Calculated properties

## Au₅Ag (P6̄2m, No. 189), [0001], [112̄0] shear strain component = +1.5%
PET-OMAD-S (machine-learned potential) results
energy relative to the unstrained cell: 0.350 meV/atom
shear stress: 0.428 GPa

## TlInSeCl6 (I-4), -0.8% uniaxial strain along [001]
MACE-MPA-0 (machine-learned potential) results
energy relative to the unstrained cell: 0.060 meV/atom
uniaxial stress, positive in tension: -0.089 GPa

## Mg₂CdZnO₄ (P4̄m2, No. 115), -0.5% strain applied along the [001] axis
SevenNet-0 (machine-learned potential) results
energy relative to the unstrained cell: 0.049 meV/atom
uniaxial stress, positive in tension: -0.229 GPa

## ScInAl₂N₄ (R3m, No. 160), under biaxial strain of +1.5% in the (0001) plane, other dimensions fixed
PET-OMat-S (machine-learned potential) results
energy relative to the unstrained cell: 7.286 meV/atom
mean in-plane stress, positive in tension: 7.321 GPa

## MgCd₃SeTe₃ (P3m1, No. 156), -0.75% strain applied along the [112̄0] axis
rMS-RPBEl results
energy relative to the unstrained cell: 0.241 meV/atom
uniaxial stress, positive in tension: -0.262 GPa

## MoSi2-type Zr₂Pd, [110], [001] shear strain component = +3%
PET-MAD-S 1.6 (machine-learned potential) results
energy relative to the unstrained cell: 3.221 meV/atom
shear stress: 1.661 GPa

## NaSbSe₂ (R3̄m, No. 166), ε_biax = +0.75% in the (112̄0) plane
PET-OMat-S (machine-learned potential) results
energy relative to the unstrained cell: 0.637 meV/atom
mean in-plane stress, positive in tension: 0.501 GPa

## HP-LaPdSn, uniaxial [112̄0] strain of +4.5%, laterally clamped
CHGNet 0.3.0 (machine-learned potential) results
energy relative to the unstrained cell: 10.89 meV/atom
uniaxial stress, positive in tension: 3.026 GPa

## SC16 gallium(III) arsenide, ε_biax = +1.5% in the (111) plane
bond-order (force field) results
energy relative to the unstrained cell: -4.203 meV/atom
mean in-plane stress, positive in tension: 0.861 GPa

## Ca₂LaTaO₆ (R3̄, No. 148), ε_biax = +0.8% in the (0001) plane
DFT-r2SCAN results
energy relative to the unstrained cell: 1.751 meV/atom
mean in-plane stress, positive in tension: 2.408 GPa

## LiCdPTe₄ (I4̄, No. 82), uniaxial [110] strain of -2.4%, laterally clamped
DFT-r2SCAN results
energy relative to the unstrained cell: 1.686 meV/atom
uniaxial stress, positive in tension: -0.663 GPa

## O3-sodium cobalt oxide, ε_biax = -1% in the (0001) plane
DFT-r2SCAN results
energy relative to the unstrained cell: 2.441 meV/atom
mean in-plane stress, positive in tension: -4.200 GPa

## ZrCoAs (F-43m), +1.2% biaxial strain in the (001) plane
PET-OMat-S (machine-learned potential) results
energy relative to the unstrained cell: 4.052 meV/atom
mean in-plane stress, positive in tension: 3.254 GPa

## InGaBAlP₄ (Pm, No. 6), -2.4% strain applied along the [001] axis
DFT (LDA) results
energy relative to the unstrained cell: 5.177 meV/atom
uniaxial stress, positive in tension: -3.650 GPa

## KGaSnS₄ (I4̄, No. 82), ε_biax = +1.5% in the (001) plane
DFT-r2SCAN results
energy relative to the unstrained cell: 1.722 meV/atom
mean in-plane stress, positive in tension: 0.643 GPa

## HgBe₄S₅ (I4̄m2, No. 119), uniaxial [110] strain of -3%, laterally clamped
DFT-r2SCAN results
energy relative to the unstrained cell: 6.253 meV/atom
uniaxial stress, positive in tension: -4.139 GPa

## Sc₂CuAgSn₂S₆ (Cm, No. 8), +1% strain applied along the [100] axis
PET-OMAD-S (machine-learned potential) results
energy relative to the unstrained cell: 0.249 meV/atom
uniaxial stress, positive in tension: 0.411 GPa

## rhombohedral Al4C3 (R-3m), -3% uniaxial strain along [1-100]
DFT-r2SCAN results
energy relative to the unstrained cell: 10.22 meV/atom
uniaxial stress, positive in tension: -9.592 GPa

## HgZn₄Se₂Te₃ (R3m, No. 160), -2.4% strain applied along the [112̄0] axis
DFT-PBEsol results
energy relative to the unstrained cell: 2.719 meV/atom
uniaxial stress, positive in tension: -1.420 GPa

## HgB₂C₈N₈ (P3̄m1, No. 164), ε_biax = -1.5% in the (0001) plane
PET-MAD-S 1.6+D3(BJ) (machine-learned potential) results
energy relative to the unstrained cell: 0.685 meV/atom
mean in-plane stress, positive in tension: -0.451 GPa

## lead(IV) oxide (I4/m, No. 87), -1.5% strain applied along the [110] axis
CHGNet 0.3.0 (machine-learned potential) results
energy relative to the unstrained cell: -0.592 meV/atom
uniaxial stress, positive in tension: 0.162 GPa

## Fr₂Tl₂I₃Br (Pm, No. 6), -1% strain applied along the [001] axis
DFT-PBEsol results
energy relative to the unstrained cell: 0.112 meV/atom
uniaxial stress, positive in tension: -0.079 GPa

## In₄GaP₃Sb₂ (R3m, No. 160), ε_biax = -0.8% in the (112̄0) plane
BLYP+D3 results
energy relative to the unstrained cell: 1.080 meV/atom
mean in-plane stress, positive in tension: -0.741 GPa

## kesterite CZTSe, -2% strain applied along the [001] axis
PET-OMAD-S (machine-learned potential) results
energy relative to the unstrained cell: 1.056 meV/atom
uniaxial stress, positive in tension: -0.726 GPa

## rutile germanium oxide, +0.8% strain applied along the [001] axis
DFT-r2SCAN results
energy relative to the unstrained cell: 0.784 meV/atom
uniaxial stress, positive in tension: 3.600 GPa

## 4H-Ag (P63/mmc), +2% biaxial strain in the (0001) plane, other dimensions held
DFT-HSE06 results
remark: doubtful
energy relative to the unstrained cell: 8.644 meV/atom

## BaBi₂O₄ (C2/m, No. 12), under biaxial strain of +2.4% in the (100) plane, other dimensions fixed
PET-OMAD-S+D3(BJ) (machine-learned potential) results
energy relative to the unstrained cell: 6.400 meV/atom
mean in-plane stress, positive in tension: 2.257 GPa

## Ga5Al2As4Sb3 (R3m), -0.5% biaxial strain in the (10-10) plane
DFT-r2SCAN results
energy relative to the unstrained cell: 0.508 meV/atom
mean in-plane stress, positive in tension: -0.667 GPa

## Zn₅Se₄Te (I4̄m2, No. 119), ε_biax = +1% in the (100) plane
r²SCAN+D4 results
energy relative to the unstrained cell: 1.762 meV/atom
mean in-plane stress, positive in tension: 1.186 GPa

## GaAl4P2As3 (I-4m2), +1.5% uniaxial strain along [110], other dimensions held
DFT (LDA) results
energy relative to the unstrained cell: 1.815 meV/atom
uniaxial stress, positive in tension: 1.810 GPa

## Ti3Co (Immm), +4.5% shear strain between [100] and [001]
MEAM (force field) results
remark: doubtful: it relaxed to a cell whose proportions differ from the given one's by over 8%
energy relative to the unstrained cell: 6.868 meV/atom
shear stress: 3.244 GPa

## Ga4AlP4As (Imm2), +1.6% biaxial strain in the (010) plane
MACE-MPA-0 (machine-learned potential) results
energy relative to the unstrained cell: 5.352 meV/atom
mean in-plane stress, positive in tension: 2.468 GPa